NiRu7 (No. 187), -1.5% biaxial strain in the (10-10) plane, other dimensions held by GFN1-xTB (tight binding) -> energy relative to the unstrained cell 8.353 meV/atom, mean in-plane stress, positive in tension -7.634 GPa
InGaMgO4 (No. 160), +1.6% biaxial strain in the (0001) plane by LDA -> energy relative to the unstrained cell 4.987 meV/atom, mean in-plane stress, positive in tension 4.411 GPa
La2GeBr2 (P-3m1), +1.12% shear strain between [1-100] and [11-20] by rev-vdW-DF2 -> energy relative to the unstrained cell 0.280 meV/atom, shear stress 0.249 GPa
ordered GaTe0.5Se0.25S0.25 (No. 6), +1% uniaxial strain along [010] by rev-vdW-DF2 -> energy relative to the unstrained cell 0.663 meV/atom, uniaxial stress, positive in tension 0.554 GPa
Ti2Cu3 (No. 129), +3.6% biaxial strain in the (001) plane, other dimensions held by EAM (force field) (remark: doubtful: it relaxed to a cell whose proportions differ from the given one's by over 8%) -> energy relative to the unstrained cell 22.93 meV/atom, mean in-plane stress, positive in tension 6.552 GPa
TiNi5Cu2 (I4/mmm), +0.8% biaxial strain in the (001) plane by EAM (force field) -> energy relative to the unstrained cell 0.726 meV/atom, mean in-plane stress, positive in tension 1.198 GPa
InN (P42/mnm), -1.5% biaxial strain in the (001) plane, other dimensions held by GFN1-xTB (tight binding) -> energy relative to the unstrained cell 3.645 meV/atom, mean in-plane stress, positive in tension -2.212 GPa
CaFeIrGe2 (No. 119), +0.75% biaxial strain in the (100) plane by MACE-MPA-0 (machine-learned potential) -> energy relative to the unstrained cell 1.071 meV/atom, mean in-plane stress, positive in tension 1.290 GPa
AuZn5 (No. 11), -2.25% biaxial strain in the (010) plane, other dimensions held by PET-OMat-S (machine-learned potential) -> energy relative to the unstrained cell 7.826 meV/atom, mean in-plane stress, positive in tension -3.781 GPa
SrNiO3 (No. 186), -2.25% biaxial strain in the (11-20) plane by PBEsol -> energy relative to the unstrained cell 8.059 meV/atom, mean in-plane stress, positive in tension -4.641 GPa
K2S3 (No. 36), +2.4% uniaxial strain along [100], other dimensions held by SevenNet-0+D3(BJ) (machine-learned potential) (remark: doubtful: it relaxed to a cell whose proportions differ from the given one's by over 8%) -> energy relative to the unstrained cell 1.300 meV/atom, uniaxial stress, positive in tension 0.648 GPa
Ca3SiO (No. 74), +1% uniaxial strain along [010], other dimensions held by SOGGA -> energy relative to the unstrained cell 0.702 meV/atom, uniaxial stress, positive in tension 1.273 GPa
A15 V3Ir (No. 223), -1.2% biaxial strain in the (110) plane by r2SCAN -> energy relative to the unstrained cell 5.889 meV/atom, mean in-plane stress, positive in tension -5.718 GPa
ordered Ba0.5Sr0.5RuO3 (No. 44), +1.5% uniaxial strain along [001] by PET-OMat-S (machine-learned potential) -> energy relative to the unstrained cell 1.768 meV/atom, uniaxial stress, positive in tension 2.933 GPa
L12 Au3Cu, -1% biaxial strain in the (110) plane by PBEsol -> energy relative to the unstrained cell 1.390 meV/atom, mean in-plane stress, positive in tension -1.675 GPa
Mg3BN3 (No. 123), +1% uniaxial strain along [001] by PET-OMat-S (machine-learned potential) -> energy relative to the unstrained cell 0.680 meV/atom, uniaxial stress, positive in tension 2.007 GPa